Calculated properties

[DFT (r2SCAN)] Tl6UO12 (R-3): hole effective mass mh* in the (001) plane = 2.3 m₀, c-axis hole effective mass = 2.6 m₀
[DFT (r2SCAN)] scheelite-type neodymium arsenate: hole effective mass mh* in the (001) plane = 4.5 m₀, c-axis hole effective mass = 6.6 m₀
[DFT (r2SCAN)] Bi3Zn2Ta3O14 (R-3m): hole effective mass mh* in the (001) plane = 4.0 m₀, c-axis hole effective mass = 1.7 m₀
[DFT (r2SCAN)] Cd5OS4 (I-4m2): hole effective mass mh* in the (001) plane = 1.3 m₀, c-axis hole effective mass = 2.8 m₀
[r²SCAN+rVV10] Ba2SnSe3F2 (Pnma): c-axis hole effective mass = 0.77 m₀, effective hole mass parallel to a = 1.2 m₀, b-axis hole mass mh,b = 16 m₀
[r²SCAN+rVV10] PaSnSe3 (P2_1/m): hole effective mass mh* at 10° from [001] = 3.7 m₀, hole effective mass mh* at 10° from the (100) normal = 22 m₀, b-axis hole mass mh,b = 29 m₀
[r²SCAN+rVV10] RbCu2Sc3Te6 (C2/m): b-axis hole mass mh,b = 0.13 m₀, hole effective mass along a direction 2° from [10−1] = 0.40 m₀, hole effective mass at 25° from the c* axis = 1.3 m₀
[DFT (r2SCAN)] Ba3MgPtO6 (R-3c): hole effective mass mh* in the (001) plane = 6.2 m₀, c-axis hole effective mass = 1.8 m₀